Computed values

We ran hybrid DFT (HSE06) on Lu₄Hf₃Se₁₂ (lutetium hafnium selenide) [C2/m, monoclinic] and found that its calculated least direct gap is 2.36 eV and its calculated band gap with spin-orbit coupling is 1.59 eV. When a (201) slab of Mn₂Ti₂F₁₅ (manganese titanium fluoride) [P2₁, monoclinic] is calculated with r2SCAN+U+rVV10, the surface energy is 0.2 J/m2. When MgPd₂Te₆ (magnesium palladium telluride) [R-3, rhombohedral] is calculated with r2SCAN+rVV10, the shear modulus is 7 GPa and the Young's modulus is 21 GPa. When HfGe₇O₁₆ [P2, monoclinic] is calculated with hybrid DFT (HSE06), the calculated band gap is 5.5 eV. When a (10-11) slab of Sc-Mo-Al compound Sc₂MoAl₃ [R-3m, rhombohedral] is calculated with DFT (r2SCAN), the surface energy is 1.8 J/m2. We ran DFT (r2SCAN) on KSc₅S₆ (potassium scandium sulfide) [P-3m1, trigonal] and found that its formation energy is -2.1 eV/atom. When Ca₇BeMn₈Te₈O₄₈ [P1, triclinic] is calculated with r2SCAN+U, the calculated band gap is 0.9 eV. We ran DFT (r2SCAN) on a (010) slab of Ni₂PtSi₆ (nickel platinum silicide) [C2/c, monoclinic] (no spin) and found that its surface energy is 1.0 J/m2. We ran DFT (r2SCAN) on the Sc-Ni-Cu compound ScNi₃Cu₂ [P6₃mc, hexagonal] and found that its shear modulus is 61 GPa and its Young's modulus is 162 GPa. We ran r2SCAN+rVV10 on Cs₇Ga₉S₁₆ (cesium gallium sulfide) [P2, monoclinic] and found that its calculated band gap is 2.8 eV. We ran DFT (r2SCAN) on the Zn-Al compound ZnAl [R-3m, rhombohedral] and found that its formation energy is 0.0 eV/atom. We ran DFT (r2SCAN) on Hᵢ in TaN (tantalum nitride) [P-6m2, hexagonal] and found that its binding energy of one added H atom is -1.13 eV, its volume that one added H atom takes up is 2.0 Å³ and its change of the cell's net moment with one H atom added is 0.00 μB. We ran DFT (r2SCAN) on the Sm-Ir-In compound SmIrIn [Pnma, orthorhombic] (remark: 4f moments left out) and found that its net magnetic moment is 0.0 μB/atom. We ran DFT (r2SCAN) on the Ca-Mn-Cu compound Ca₆MnCu₂₂ [Fm-3m, cubic] and found that its density is 6.22 g/cm³, its energy above competing phases is 34 meV/atom, its cohesive energy is 3.58 eV/atom and its states at Fermi level is 0.35 per eV per atom. When Ga₁₂O₁₇ (gallium oxide) [P6₃/mmc, hexagonal] is calculated with hybrid DFT (HSE06), the calculated band gap is 3.9 eV. We ran DFT (r2SCAN) on YNi₁₅Sb₄ (yttrium nickel antimonide) [P4/m, tetragonal] and found that its net magnetic moment is 0.0 μB/atom. When LiCuBeSnS₄ [I-4, tetragonal] is calculated with DFT (r2SCAN), the formation energy is -0.9 eV/atom. We ran r2SCAN+rVV10 on Ni₃Te (nickel telluride) [P6₃/mmc, hexagonal] and found that its density is 9.90 g/cm³, its energy above competing phases is 196 meV/atom, its cohesive energy is 4.22 eV/atom and its states at Fermi level is 0.94 per eV per atom. We ran hybrid DFT (HSE06) on AsTe₃ [P321, trigonal] and found that its calculated least direct gap is 1.94 eV and its calculated band gap with spin-orbit coupling is 1.41 eV. We ran DFT (r2SCAN) on a (001) slab of Ta₃NbAs₄ (tantalum niobium arsenide) [Pmm2, orthorhombic] and found that its surface energy is 2.1 J/m2. We ran DFT (r2SCAN) on Agᵢ in Lu₃ScCr₆O₂₄ (lutetium scandium chromium oxide) [C2, monoclinic] (remark: may include the filling of a band) and found that its binding energy of one added Ag atom is 0.05 eV. When CuHg₂GaS₄ (copper mercury gallium sulfide) [I-4, tetragonal] is calculated with hybrid DFT (HSE06), the net magnetic moment is 0.0 μB/atom. When the Ba-Zn-Al compound BaZn₃Al₂ [Cmcm, orthorhombic] is calculated with the RPA on formation and cohesion (on r2SCAN's orbitals), the formation energy by the RPA is -0.22 eV per atom and the cohesive energy by the RPA is 2.15 eV per atom. We ran r2SCAN+U on LiNbO3-type MgTiO3 [R3c] and found that its shear modulus is 93 GPa and its Young's modulus is 238 GPa.